Relaxed structures from a DFT study of C on Si's site near the interface of SiO2 on 4H-SiC(1-100)

They can include metastable forms and reference structures, such as a clean host or a free molecule. Learned potentials proposed many of the starting structures, and made any amorphous part.

A periodic cell (C81H4O69Si111, charge +2), relaxed in r2SCAN:
265
Lattice="12.3112 0 0 0 10.0772 0 -0.1149 0.7693 25.09" pbc="T T T"
Si 4.493 5.289 0.128
C 4.628 7.208 0.145
Si 7.592 5.056 0.165
C 7.741 7.008 0.218
C 1.505 7.202 0.229
H 3.043 10.048 0.169
Si 10.743 5.132 0.325
Si 1.468 5.315 0.29
C 10.748 7.027 0.346
C 5.692 2.839 1.007
Si 0.007 2.657 1.134
Si 3.007 2.824 1.072
C 6.016 4.348 1.055
C 9.149 4.53 1.127
Si 3.066 7.776 1.131
Si 6.178 7.764 1.062
Si 9.234 2.7 1.229
C 12.304 4.543 1.162
C 3.031 4.697 1.169
Si 9.21 7.723 1.197
Si 12.287 7.764 1.172
C 9.206 9.622 1.162
C 12.249 9.642 1.178
C 3.073 9.656 1.193
C 6.197 9.675 1.197
C 4.681 2.2 1.906
Si 1.512 0.194 2.035
Si 4.627 0.228 2.013
C 1.567 2.092 2.017
Si 7.715 0.153 2.132
Si 10.74 0.171 2.092
C 10.793 2.068 2.079
C 7.871 1.989 2.216
C 6.158 7.08 2.835
Si 6.101 5.165 2.88
Si 9.188 5.203 2.917
Si 12.287 5.204 2.941
Si 3.045 5.263 2.944
C 3.063 7.147 2.911
C 9.22 7.095 2.949
C 12.293 7.103 2.931
Si 1.533 2.715 3.809
Si 4.611 2.743 3.788
Si 10.766 2.699 3.839
C 1.519 4.601 3.832
C 4.583 4.611 3.812
C 7.65 4.586 3.803
C 10.735 4.585 3.812
Si 7.673 7.703 3.82
Si 10.759 7.726 3.838
Si 1.518 7.751 3.822
Si 4.614 7.752 3.774
C 1.513 9.64 3.812
C 10.748 9.615 3.849
C 4.612 9.662 3.79
Si 7.675 2.712 3.872
C 7.681 9.589 3.872
Si -0.018 0.182 4.723
Si 3.06 0.187 4.694
Si 6.139 0.182 4.718
Si 9.222 0.164 4.748
C -0.003 2.08 4.706
C 3.079 2.084 4.662
C 6.128 2.079 4.691
C 9.239 2.063 4.741
Si 1.512 5.231 5.615
Si 4.593 5.238 5.593
Si 7.663 5.224 5.598
Si 10.744 5.223 5.598
C 1.519 7.124 5.601
C 4.607 7.135 5.564
C 7.674 7.109 5.595
C 10.754 7.113 5.608
Si -0.021 2.709 6.484
Si 3.06 2.71 6.461
Si 6.13 2.707 6.471
Si 9.218 2.709 6.515
C 3.059 4.6 6.49
C 6.123 4.593 6.467
C 9.211 4.593 6.485
C 12.276 4.596 6.494
Si -0.024 7.742 6.505
Si 3.064 7.747 6.481
Si 6.141 7.747 6.479
Si 9.216 7.738 6.497
C -0.021 9.63 6.494
C 3.057 9.636 6.471
C 6.139 9.633 6.484
C 9.223 9.626 6.512
C 1.514 2.081 7.348
C 4.595 2.079 7.328
C 7.671 2.08 7.359
C 10.768 2.084 7.398
Si 1.516 10.263 7.376
Si 4.596 10.261 7.362
Si 7.681 10.262 7.381
Si 10.763 10.261 7.404
Si 6.126 5.228 8.243
C 6.148 7.119 8.245
Si 3.058 5.226 8.284
Si 9.212 5.231 8.27
Si 12.268 5.228 8.284
C -0.032 7.119 8.287
C 3.068 7.121 8.265
C 9.215 7.12 8.27
Si 1.497 2.701 9.126
Si 4.596 2.709 9.087
Si 7.667 2.711 9.132
C 1.495 4.589 9.149
C 7.661 4.596 9.104
Si 4.625 7.735 9.149
C 4.602 9.619 9.125
C 7.686 9.636 9.15
Si 10.759 2.716 9.191
C 4.612 4.597 9.17
C 10.732 4.604 9.213
Si 1.519 7.745 9.157
Si 10.736 7.747 9.19
Si 7.68 7.751 9.158
C 1.509 9.632 9.154
C 10.764 9.636 9.179
C 3.058 2.049 9.919
C 6.115 2.073 9.966
C 9.204 2.081 10.025
Si 3.065 10.229 10.017
Si 6.134 10.266 10.005
C -0.005 2.096 10.107
Si -0.015 10.268 10.091
Si 9.225 10.272 10.056
Si 1.487 5.238 10.922
Si 7.648 5.243 10.852
C 1.521 7.128 10.933
C 4.666 7.119 10.933
C 7.683 7.136 10.939
Si 4.647 5.226 10.989
Si 10.725 5.258 11.022
C 10.713 7.148 10.995
Si 3.04 2.707 11.618
Si 6.063 2.684 11.718
Si 9.222 2.685 11.795
C 3.036 4.592 11.751
C 9.117 4.562 11.79
Si 3.11 7.7 11.785
Si -0.027 7.761 11.819
Si 6.176 7.804 11.841
C 3.078 9.573 11.798
C 6.141 9.681 11.77
C 9.225 9.693 11.842
Si -0.013 2.756 11.927
C -0.042 4.646 11.93
C 6.21 4.553 11.865
Si 9.178 7.815 11.885
C -0.016 9.624 11.884
C 4.518 2.094 12.599
C 1.622 2.045 12.662
C 7.605 2.116 12.651
C 10.738 2.081 12.724
Si 1.567 10.213 12.704
Si 4.593 10.279 12.667
Si 7.657 10.322 12.691
Si 10.767 10.284 12.805
O 8.705 4.935 13.156
O 3.28 6.931 13.238
O 12.24 7.101 13.316
Si 7.152 4.461 13.536
Si 2.988 5.341 13.466
O 6.384 7.486 13.463
O 8.972 7.551 13.511
Si 0.076 5.503 13.625
H 10.67 2.478 13.747
O 7.331 2.836 13.881
O 2.12 2.515 13.954
Si 3.767 2.779 14.142
H 4.628 9.822 14.07
O 1.558 5.24 14.199
O 1.724 9.7 14.225
O 7.613 9.709 14.199
O 4.006 4.405 14.328
Si 7.654 8.078 14.349
O 10.823 9.817 14.367
O 11.36 5.069 14.785
O 6.645 5.117 14.879
O 4.206 2.078 15.498
Si 1.755 8.994 15.681
O 2.786 7.736 15.761
O 7.641 7.797 15.936
Si 11.181 9.406 15.903
O 0.23 8.517 15.97
Si 11.309 4.686 16.361
Si 6.1 5.167 16.404
O 10.98 3.103 16.468
O 5.071 6.419 16.455
O 9.945 8.664 16.595
O 2.273 10.108 16.75
O 11.496 0.62 16.799
Si 3.986 7.532 16.849
Si 4.187 2.843 16.933
O 5.474 3.791 16.973
O 2.937 3.86 17.078
O 0.433 4.939 17.105
O 10.107 5.484 17.067
O 4.616 9.035 17.11
Si 8.496 8.355 17.239
O 7.41 5.276 17.29
Si 11.671 2.038 17.474
O 0.91 2.433 17.708
Si 3.575 10.158 17.73
Si 1.51 3.936 17.812
O 4.159 1.58 17.949
O 7.769 9.658 17.931
Si 8.797 5.554 18.014
O 3.269 7.101 18.243
O 8.664 7.16 18.358
O 11.009 2.134 18.94
O 8.916 4.388 19.154
O 3.159 9.603 19.198
O 1.77 4.358 19.35
Si 8.001 10.233 19.461
Si 3.306 8.028 19.572
O 9.567 9.806 19.617
O 7.875 1.812 19.747
O 4.762 7.804 20.231
Si 8.547 3.264 20.292
O 11.643 8.162 20.391
O 6.991 9.35 20.433
Si 11.25 2.166 20.54
O 2.041 7.617 20.465
Si 1.167 4.347 20.842
Si 10.627 9.39 20.755
O 0.175 3.085 21.017
O 11.493 0.651 21.08
O 9.873 2.801 21.11
O 0.353 5.74 21.073
Si 0.577 7.347 21.073
Si 6.092 8.134 21.072
O 6.891 6.73 21.287
O 7.739 4.197 21.398
O 2.416 4.154 21.906
O 9.608 8.994 21.954
Si 7.762 5.65 22.134
O 9.207 6.415 22.362
O 5.545 8.53 22.548
O 0.631 7.891 22.59
Si 9.339 7.885 23.057
O 2.952 9.026 23.129
Si 2.721 4.523 23.437
Si 1.414 8.814 23.627
Si 4.488 9.032 23.622
O 4.072 5.442 23.714
O 7.271 5.423 23.69
O 0.762 10.319 23.669
O 4.912 10.632 23.849
O 10.474 0.874 23.889
O 7.57 1.061 23.916
O 1.444 5.423 23.895
O 7.977 8.224 23.942
H 10.682 5.471 24.011
O 10.629 8.123 24.033
Si 11.975 1.043 24.544
O 2.874 3.281 24.532
Si 9.059 1.229 24.605
Si 6.134 1.219 24.668
O -0.086 2.662 24.751
O 9.113 2.847 24.822
O 5.934 2.927 25.009

A periodic cell (C81H4O69Si111, charge -1, net moment 1 μB), relaxed in r2SCAN:
265
Lattice="12.3112 0 0 0 10.0772 0 -0.1149 0.7693 25.09" pbc="T T T"
Si 7.609 5.081 0.216
Si 4.565 5.203 0.182
C 7.747 7.018 0.232
C 1.507 7.18 0.248
C 4.634 7.161 0.161
H 3.054 10.031 0.184
Si 1.496 5.284 0.32
Si 10.753 5.133 0.355
C 10.744 7.031 0.374
Si 3.097 2.775 1.107
C 6.091 4.35 1.095
C 9.164 4.532 1.137
Si 6.174 7.748 1.071
Si 3.081 7.751 1.142
Si 12.302 2.643 1.156
C 6.093 2.659 1.242
Si 9.134 2.7 1.225
C -0.001 4.528 1.171
C 3.054 4.662 1.181
Si 9.204 7.744 1.206
Si 12.288 7.755 1.189
C 3.069 9.633 1.207
C 6.171 9.629 1.194
C 12.234 9.635 1.196
C 9.174 9.656 1.185
Si 1.513 0.186 2.043
Si 4.626 0.216 2.037
C 1.568 2.08 2.018
C 7.481 2.135 2.022
C 4.724 2.15 1.955
Si 7.639 0.204 2.105
Si 10.715 0.18 2.101
C 10.719 2.074 2.068
C 6.157 7.08 2.85
Si 3.059 5.241 2.95
Si 6.125 5.167 2.876
Si 9.183 5.207 2.921
Si 12.293 5.195 2.948
C 3.067 7.129 2.923
C 12.294 7.095 2.943
C 9.217 7.102 2.955
Si 1.525 2.703 3.812
Si 4.605 2.712 3.792
Si 7.626 2.71 3.825
Si 10.739 2.698 3.829
C 1.522 4.591 3.835
C 4.594 4.594 3.817
C 7.654 4.589 3.814
C 10.735 4.585 3.816
Si 1.521 7.74 3.826
Si 4.619 7.741 3.787
Si 7.666 7.725 3.812
Si 10.758 7.727 3.841
C 1.507 9.627 3.819
C 4.604 9.637 3.809
C 7.668 9.62 3.85
C 10.738 9.614 3.854
Si 3.054 0.179 4.694
Si 6.129 0.179 4.721
Si 9.203 0.176 4.731
Si 12.286 0.177 4.719
C 3.062 2.073 4.676
C 6.113 2.073 4.708
C 9.189 2.071 4.694
C 12.284 2.076 4.697
Si 1.514 5.213 5.614
Si 4.595 5.226 5.593
Si 7.665 5.217 5.592
Si 10.744 5.222 5.601
C 1.52 7.112 5.608
C 4.606 7.119 5.575
C 7.675 7.112 5.593
C 10.753 7.11 5.61
Si -0.029 2.705 6.473
Si 3.045 2.704 6.459
Si 6.127 2.704 6.467
Si 9.199 2.703 6.479
C 3.06 4.591 6.495
C 6.126 4.589 6.471
C 9.211 4.59 6.483
C 12.275 4.591 6.496
Si -0.025 7.739 6.5
Si 3.067 7.738 6.483
Si 6.139 7.742 6.475
Si 9.215 7.74 6.492
C -0.026 9.626 6.495
C 3.051 9.628 6.478
C 6.136 9.628 6.488
C 9.216 9.628 6.504
C 4.586 2.075 7.329
C 1.5 2.075 7.351
C 7.664 2.075 7.358
C 10.748 2.085 7.385
Si 1.509 10.26 7.372
Si 4.593 10.255 7.357
Si 7.674 10.261 7.374
Si 10.755 10.261 7.392
Si 6.123 5.224 8.237
C 6.152 7.114 8.249
Si 3.064 5.22 8.277
Si 9.219 5.225 8.259
Si 12.264 5.224 8.278
C -0.03 7.115 8.289
C 3.068 7.114 8.27
C 9.217 7.117 8.269
Si 1.491 2.695 9.121
Si 4.592 2.704 9.084
Si 7.666 2.705 9.122
C 1.494 4.585 9.149
C 7.662 4.593 9.099
Si 4.626 7.73 9.141
C 4.601 9.613 9.126
C 7.687 9.629 9.15
Si 10.751 2.711 9.18
C 4.612 4.59 9.172
C 10.733 4.601 9.213
Si 1.521 7.74 9.153
Si 7.683 7.745 9.153
Si 10.736 7.747 9.179
C 1.507 9.626 9.157
C 10.762 9.636 9.175
C 3.05 2.043 9.914
C 6.11 2.068 9.961
C 9.197 2.076 10.022
Si 3.065 10.222 10.009
Si 6.134 10.262 9.994
Si 9.222 10.269 10.047
C -0.014 2.096 10.104
Si -0.018 10.27 10.08
Si 7.652 5.233 10.844
Si 1.488 5.233 10.915
C 1.524 7.123 10.935
C 4.669 7.108 10.933
C 7.687 7.13 10.941
Si 4.652 5.213 10.981
Si 10.724 5.252 11.017
C 10.719 7.146 10.995
Si 3.04 2.698 11.607
Si 6.066 2.676 11.71
C 3.036 4.586 11.75
Si 9.212 2.684 11.791
C 9.126 4.56 11.778
Si 3.115 7.694 11.776
Si -0.024 7.76 11.81
Si 6.179 7.798 11.831
C 3.08 9.565 11.799
C 6.144 9.671 11.767
C 9.227 9.69 11.841
Si -0.014 2.752 11.92
C 6.213 4.549 11.863
C -0.04 4.647 11.93
Si 9.183 7.813 11.874
C -0.014 9.623 11.885
C 1.613 2.046 12.646
C 4.516 2.086 12.595
C 7.605 2.114 12.631
C 10.737 2.085 12.716
Si 1.573 10.22 12.685
Si 4.597 10.273 12.653
Si 7.653 10.326 12.672
Si 10.766 10.289 12.787
O 8.705 4.939 13.156
O 3.281 6.924 13.238
O 12.244 7.103 13.318
Si 7.159 4.444 13.519
Si 2.989 5.332 13.452
O 6.388 7.492 13.466
O 8.983 7.56 13.514
Si 0.086 5.503 13.612
H 10.669 2.477 13.74
O 7.312 2.832 13.889
O 2.12 2.519 13.952
Si 3.764 2.772 14.122
H 4.636 9.819 14.061
O 1.564 5.244 14.206
O 1.725 9.721 14.224
O 7.619 9.72 14.193
O 4.003 4.4 14.333
Si 7.662 8.089 14.333
O 10.828 9.829 14.367
O 11.382 5.085 14.801
O 6.655 5.119 14.868
O 4.194 2.078 15.495
Si 1.762 9.005 15.665
O 2.795 7.747 15.753
O 7.654 7.812 15.931
Si 11.19 9.414 15.892
O 0.24 8.524 15.972
Si 11.327 4.69 16.366
Si 6.109 5.166 16.381
O 11.004 3.105 16.474
O 5.081 6.421 16.456
O 9.962 8.674 16.608
O 11.512 0.622 16.804
Si 3.994 7.537 16.837
O 2.281 10.106 16.753
Si 4.191 2.847 16.917
O 5.48 3.794 16.964
O 2.947 3.868 17.095
O 0.441 4.939 17.138
O 10.117 5.471 17.082
O 4.628 9.038 17.101
Si 8.507 8.357 17.236
O 7.413 5.276 17.283
Si 11.688 2.038 17.48
O 0.927 2.432 17.72
Si 3.587 10.16 17.724
Si 1.524 3.936 17.837
O 4.169 1.584 17.942
O 7.783 9.653 17.949
Si 8.797 5.546 18.016
O 3.271 7.11 18.229
O 8.672 7.155 18.35
O 11.027 2.136 18.944
O 8.905 4.376 19.153
O 3.182 9.605 19.195
O 1.798 4.346 19.374
Si 8.018 10.216 19.489
Si 3.328 8.027 19.568
O 9.587 9.798 19.628
O 7.889 1.801 19.769
O 4.797 7.793 20.188
Si 8.553 3.264 20.316
O 11.676 8.164 20.384
O 7.006 9.331 20.45
Si 11.268 2.165 20.548
O 2.064 7.617 20.458
Si 10.65 9.38 20.771
Si 1.199 4.345 20.876
O 0.193 3.086 21.017
O 11.513 0.649 21.073
O 9.893 2.805 21.109
O 0.382 5.741 21.069
Si 0.604 7.349 21.089
Si 6.101 8.106 21.089
O 6.902 6.702 21.277
O 7.756 4.196 21.416
O 2.437 4.144 21.934
O 9.635 8.978 21.956
Si 7.777 5.653 22.173
O 9.224 6.423 22.341
O 5.51 8.468 22.539
O 0.649 7.896 22.592
Si 9.355 7.881 23.083
O 2.954 9.008 23.146
Si 2.752 4.5 23.486
O 4.109 5.401 23.738
O 7.299 5.444 23.716
Si 1.422 8.8 23.668
Si 4.493 8.992 23.659
O 0.749 10.299 23.686
O 4.941 10.581 23.829
O 10.468 0.867 23.897
O 7.587 0.976 23.902
O 1.47 5.416 23.904
O 7.979 8.209 23.925
H 10.688 5.495 24.031
O 10.644 8.117 24.042
O 2.879 3.248 24.549
Si 11.964 1.029 24.572
Si 9.045 1.22 24.615
Si 6.146 1.205 24.674
O -0.098 2.648 24.762
O 9.082 2.843 24.811
O 5.983 2.831 25.009

A periodic cell (C81H4O69Si111, charge -2), relaxed in r2SCAN:
265
Lattice="12.3112 0 0 0 10.0772 0 -0.1149 0.7693 25.09" pbc="T T T"
Si 7.607 5.085 0.222
Si 4.563 5.202 0.184
C 7.747 7.014 0.23
C 1.507 7.181 0.246
C 4.634 7.161 0.159
H 3.051 10.032 0.18
Si 1.492 5.285 0.326
Si 10.749 5.13 0.356
C 10.745 7.029 0.372
Si 3.093 2.776 1.112
C 6.088 4.347 1.091
C 9.161 4.531 1.135
Si 6.177 7.746 1.072
Si 3.081 7.753 1.144
Si 12.295 2.644 1.158
C 6.09 2.657 1.243
Si 9.13 2.702 1.229
C -0.005 4.527 1.169
C 3.051 4.662 1.177
Si 9.204 7.741 1.205
Si 12.287 7.756 1.191
C 3.066 9.634 1.203
C 6.167 9.627 1.192
C 12.229 9.635 1.196
C 9.17 9.654 1.183
Si 1.511 0.188 2.046
Si 4.622 0.217 2.04
C 1.562 2.082 2.02
C 7.475 2.134 2.023
C 4.719 2.15 1.955
Si 7.636 0.204 2.107
Si 10.71 0.181 2.104
C 10.713 2.074 2.071
C 6.159 7.082 2.847
Si 3.058 5.244 2.949
Si 6.129 5.171 2.869
Si 9.179 5.209 2.918
Si 12.294 5.199 2.947
C 3.07 7.13 2.92
C 12.296 7.096 2.94
C 9.22 7.102 2.951
Si 1.519 2.708 3.82
Si 4.599 2.714 3.795
Si 7.62 2.713 3.832
Si 10.732 2.701 3.833
C 1.521 4.594 3.832
C 4.595 4.597 3.814
C 7.653 4.59 3.812
C 10.734 4.588 3.816
Si 1.523 7.742 3.825
Si 4.623 7.746 3.789
Si 7.667 7.727 3.81
Si 10.761 7.729 3.84
C 1.505 9.629 3.816
C 4.601 9.639 3.808
C 7.667 9.621 3.847
C 10.736 9.615 3.853
Si 3.053 0.182 4.692
Si 6.127 0.179 4.719
Si 9.2 0.179 4.73
Si 12.284 0.178 4.719
C 3.055 2.076 4.677
C 6.104 2.074 4.709
C 9.181 2.072 4.696
C 12.275 2.077 4.699
Si 1.515 5.211 5.614
Si 4.596 5.229 5.595
Si 7.666 5.214 5.591
Si 10.746 5.225 5.604
C 1.525 7.112 5.605
C 4.61 7.12 5.572
C 7.681 7.112 5.59
C 10.758 7.112 5.606
Si 3.038 2.709 6.459
Si 6.123 2.707 6.467
Si 9.192 2.707 6.479
Si 12.28 2.709 6.474
C 3.063 4.594 6.495
C 6.127 4.59 6.471
C 9.213 4.591 6.483
C 12.276 4.594 6.497
Si -0.02 7.742 6.495
Si 3.072 7.741 6.479
Si 6.143 7.746 6.47
Si 9.22 7.743 6.488
C -0.024 9.629 6.494
C 3.052 9.631 6.476
C 6.136 9.631 6.486
C 9.216 9.631 6.503
C 4.58 2.079 7.332
C 1.494 2.078 7.354
C 7.658 2.077 7.361
C 10.741 2.088 7.386
Si 1.51 10.263 7.371
Si 4.593 10.258 7.356
Si 7.674 10.263 7.373
Si 10.755 10.264 7.391
Si 6.125 5.229 8.233
C 6.16 7.117 8.246
Si 3.071 5.226 8.271
Si 9.226 5.23 8.255
Si 12.266 5.229 8.274
C -0.022 7.119 8.285
C 3.075 7.119 8.266
C 9.225 7.12 8.266
Si 1.488 2.698 9.121
Si 4.589 2.708 9.086
Si 7.663 2.708 9.122
C 1.499 4.59 9.149
C 7.665 4.597 9.098
Si 1.528 7.745 9.148
Si 4.632 7.736 9.134
Si 7.691 7.751 9.148
C 4.607 9.617 9.125
Si 10.749 2.716 9.181
C 4.615 4.593 9.172
C 10.737 4.604 9.214
Si 10.743 7.753 9.173
C 1.512 9.629 9.158
C 7.692 9.632 9.15
C 10.767 9.64 9.174
C 3.046 2.046 9.914
C 6.108 2.071 9.963
C 9.194 2.08 10.023
Si 3.07 10.226 10.008
Si 6.14 10.266 9.992
Si 9.225 10.272 10.044
C -0.017 2.1 10.105
Si -0.013 10.274 10.076
Si 7.658 5.238 10.84
Si 1.494 5.237 10.911
C 1.531 7.127 10.932
C 4.677 7.111 10.931
C 7.695 7.135 10.94
Si 4.657 5.213 10.977
Si 10.728 5.254 11.013
C 10.728 7.149 10.992
Si 3.043 2.704 11.603
Si 6.063 2.682 11.705
Si 9.212 2.688 11.788
C 3.04 4.591 11.751
C 9.13 4.565 11.78
Si 3.123 7.698 11.77
Si -0.017 7.765 11.804
Si 6.185 7.802 11.825
C 3.088 9.569 11.8
C 6.151 9.674 11.768
C 9.236 9.694 11.841
Si -0.014 2.756 11.915
C 6.219 4.556 11.864
C -0.034 4.651 11.931
Si 9.191 7.817 11.868
C -0.006 9.627 11.885
C 1.613 2.051 12.643
C 4.516 2.09 12.596
C 7.604 2.117 12.629
C 10.737 2.088 12.716
Si 1.578 10.226 12.677
Si 4.604 10.277 12.651
Si 7.659 10.331 12.666
Si 10.773 10.293 12.78
O 8.712 4.941 13.161
O 3.286 6.929 13.237
O -0.058 7.109 13.317
Si 2.992 5.337 13.448
Si 7.163 4.448 13.513
O 6.399 7.496 13.465
O 8.996 7.563 13.513
Si 0.095 5.509 13.604
H 10.669 2.479 13.74
O 7.312 2.837 13.89
O 2.118 2.525 13.953
Si 3.762 2.777 14.115
H 4.65 9.829 14.062
O 1.569 5.252 14.212
O 1.732 9.733 14.224
O 7.633 9.726 14.193
O 4.002 4.405 14.339
Si 7.674 8.095 14.324
O 10.836 9.84 14.369
O 11.391 5.094 14.801
O 6.66 5.122 14.867
O 4.189 2.084 15.493
Si 1.768 9.013 15.657
O 2.801 7.755 15.75
O 7.663 7.815 15.927
Si 11.197 9.419 15.887
O 0.247 8.53 15.973
Si 11.331 4.693 16.359
Si 6.111 5.17 16.375
O 11.012 3.107 16.469
O 5.085 6.426 16.457
O 9.971 8.677 16.609
O 11.517 0.622 16.811
Si 3.998 7.543 16.832
O 2.284 10.11 16.753
Si 4.19 2.853 16.912
O 5.48 3.799 16.963
O 2.949 3.875 17.1
O 0.44 4.942 17.144
O 10.117 5.468 17.078
O 4.633 9.044 17.102
Si 8.514 8.359 17.229
O 7.411 5.279 17.287
Si 11.693 2.042 17.478
O 0.931 2.436 17.723
Si 3.59 10.166 17.721
Si 1.526 3.941 17.84
O 4.171 1.591 17.94
O 7.79 9.654 17.948
Si 8.798 5.548 18.012
O 3.272 7.117 18.224
O 8.678 7.157 18.346
O 11.028 2.146 18.941
O 8.907 4.377 19.15
O 3.186 9.611 19.193
O 1.8 4.349 19.377
Si 8.021 10.217 19.488
Si 3.332 8.032 19.564
O 9.592 9.803 19.626
O 7.89 1.803 19.765
O 4.803 7.796 20.176
Si 8.551 3.267 20.315
O 11.685 8.171 20.375
O 7.009 9.332 20.447
Si 11.268 2.171 20.546
O 2.07 7.619 20.454
Si 10.655 9.382 20.769
Si 1.2 4.351 20.88
O 0.19 3.094 21.015
O 11.518 0.654 21.065
O 9.891 2.807 21.106
O 0.383 5.748 21.065
Si 0.609 7.356 21.088
Si 6.101 8.107 21.09
O 6.899 6.702 21.27
O 7.753 4.199 21.411
O 2.434 4.148 21.937
O 9.643 8.975 21.95
Si 7.774 5.656 22.176
O 9.221 6.426 22.33
O 5.502 8.468 22.533
O 0.652 7.905 22.587
Si 9.356 7.881 23.082
O 2.953 9.011 23.143
Si 2.748 4.505 23.493
O 4.105 5.404 23.734
O 7.292 5.446 23.712
Si 1.422 8.804 23.673
Si 4.492 8.992 23.664
O 0.745 10.301 23.683
O 4.943 10.58 23.822
O 10.464 0.868 23.892
O 7.585 0.978 23.898
O 1.465 5.42 23.903
O 7.979 8.216 23.913
H 10.681 5.501 24.028
O 10.647 8.114 24.037
O 2.874 3.249 24.549
Si 11.958 1.029 24.576
Si 9.043 1.219 24.619
Si 6.144 1.203 24.677
O -0.103 2.647 24.762
O 9.079 2.841 24.813
O 5.979 2.828 25.006
